DFT results

| Compound | System | Functional | Remark | Result |
|---|---|---|---|---|
| solid Cr(C7H5F3)(CO)3 (C7H5F3 has SMILES FC(F)(F)c1ccccc1) | molecular crystal, space group P21/c, 4 formula units per primitive cell | r2SCAN+rVV10//rev-vdW-DF2 | the same calculation in rev-vdW-DF2 missed its lab check on differences between like compounds; melting and decomposition are ignored; a free molecule wasn't fully relaxed; a very soft mode may overstate the entropy and pressure | log10 of the vapor pressure in Pa (25 °C) -2.1; log10 of the vapor pressure in Pa (75 °C) 0.6; log10 of the vapor pressure in Pa (125 °C) 2.6; sublimation temperature at a vapor pressure of 1 Torr 385 K |
| solid Cu2(C9H19N2O)2 (C9H19N2O has SMILES CCOC(=NC(C)C)[N-]C(C)C) | crystal of discrete molecules packed in P21/c, 2 f.u. in the primitive cell | r2SCAN+rVV10//rev-vdW-DF2 | the same calculation in rev-vdW-DF2 missed its lab check on differences between like compounds; melting and decomposition are ignored; a very soft mode may overstate the entropy and pressure | log10 of the vapor pressure in Pa (25 °C) -7.3; log10 of the vapor pressure in Pa (100 °C) -1.7; log10 of the vapor pressure in Pa (150 °C) 0.9; log10 of the vapor pressure in Pa (200 °C) 2.9 |